According to PBEsol, GaAl2N2P (P21) has a heat of formation of -0.85 eV/atom.
At the PBEsol level, tetragonal GaAl2As3 (I-4m2, tetragonal) shows a mean atomic volume of 22.8 Å^3/atom.
At the LDA level, hexagonal BaPt3Cu2 (P6/mmm, hexagonal) shows a heat of formation of -0.47 eV/atom.
According to PBEsol+DMFT, monoclinic VSn2Se4Te2 (C2/m, monoclinic) (same cell size and shape as VPt2Se4Te2) has a maximum long-time d-shell magnetic moment in the paramagnetic phase of 1.939 Bohr magnetons, a largest instantaneous d-electron local moment of 2.490 Bohr magnetons and a quasiparticle mass renormalisation of 2.769.
Experimentally, unstrained MgSe (zinc blende, F-43m) has a band gap of 4.05 eV (300 K). At the HSE06 level, wurtzite MgSe (P63mc) (+1.5% uniaxial strain along [11-20]) shows a calculated band gap of 3.61 eV.
According to r2SCAN, orthorhombic calcium peroxide (CaO2) (Immm, orthorhombic) ((100) biaxial strain, ε = -1.5%) has a frequency of the lowest Γ-point optical mode (negative values denote imaginary frequencies) of 232.1 cm-1, an average lattice thermal conductivity at 300 K of 18.10 W/(m·K) and a Tr(κ_L)/3 at 300 K with zero isotopic mass variance of 18.30 W/(m·K).
According to PBEsol, eta-Mn3N2 (I4/mmm) (-2.4% uniaxial strain along [001], other dimensions held) has a calculated band gap of 0.00 eV.
According to r2SCAN-L, orthorhombic WRh2 (Cmcm, orthorhombic) (remark: doubtful: it includes the strain energy of another functional's geometry) has a heat of formation of -0.18 eV/atom.
At the HSE06 level, hexagonal Y3Cu2PdIn3 (P-62m, hexagonal) shows a compression modulus of 82 GPa.
According to HSE06, zinc metasilicate ilmenite has a calculated band gap of 5.96 eV.
According to LDA, tetragonal Nb2VC3 (P4/mmm, tetragonal) (remark: doubtful: it includes the strain energy of another functional's geometry) has a heat of formation of -0.53 eV/atom.
At the MACE-MPA-0 (machine-learned potential) level, orthorhombic CaLaCu (Cmcm, orthorhombic) shows a frequency of the lowest Γ-point optical mode (negative values denote imaginary frequencies) of 41.90 cm-1.